First-principles data

compound & system & method & remark & threshold defect concentration (lowering the lattice thermal conductivity at 300 K by 10%) [cm⁻³] & threshold defect concentration (lowering the lattice thermal conductivity at 300 K by 50%) [cm⁻³] \\
\hline
Si & As interstitial defect, charge +1, no free-carrier scattering & PBEsol (partly with r2SCAN force constants) + T-matrix and Boltzmann transport & the same calculation in r2SCAN missed its lab check on dopants that give free carriers; from a small supercell, whose images affect the defect strongly & 2.7e+18 & 5.7e+19 \\